First-principles data

Task: estimate the WC result for Ti<sub>2</sub>PdPtGeSi in Pmm2, no. 25 (superlattice period 1 + 1).
Answer: hole conductivity effective mass (directional harmonic mean) 0.787 m0